DFT results

CaVSi2O7 (C2) / r²SCAN+U / principal component of the electric field gradient at the calcium site 5.15 ×10²¹ V/m² / EFG asymmetry (Ca) 0.68 / modulus of the calcium nuclear quadrupole coupling e²Qq/h 5.08 MHz / highest pure quadrupole resonance frequency of calcium 1.04 MHz / principal component of the electric field gradient at the vanadium site 4.08 ×10²¹ V/m² / EFG asymmetry (V) 0.12
Sc3SiSe (P21/m) / r²SCAN / heat of formation -1.06 eV per atom
Sr5Au6 (Cmmm) / r²SCAN / average volume of strontium atoms by Bader partitioning 20.6 Å3 / average volume of gold atoms by Bader partitioning 35.3 Å3
Ba2Pt3Sn4Ge (P-4m2) / r²SCAN / imaginary part of the interband dielectric function at 3 eV 9.4 / imaginary part of the interband dielectric function at 5 eV 7.2